orthorhombic diniobium carbide in Pnma, (100) surface, terminated by Nb over C by r2SCAN → surface energy σ 3.30 J m-2
monoclinic V<sub>8</sub>Cr<sub>2</sub>Ir in C2/m, (51-1) surface, terminated by V<sub>8</sub>Cr<sub>2</sub>Ir over V<sub>8</sub>Cr<sub>2</sub>Ir by r2SCAN → surface energy σ 3.03 J m-2